Within PET-OMAD-S (machine-learned potential), tetragonal Co4Ga3Sn (P4/mmm) (uniaxial strain ∥ [100]: +1.5%, transverse dimensions constant) is found to have a total energy per atom referenced to zero strain of 1.994 meV atom⁻¹ and a uniaxial normal stress (compression negative) of 3.330 GPa.